First-principles data

* LaRhCuSn2 (space group P4/nmm): DFT-r2SCAN spectral width of the hyperbolic regime 0.00 eV, mean imaginary part of the interband dielectric function from 800 to 2500 nm 29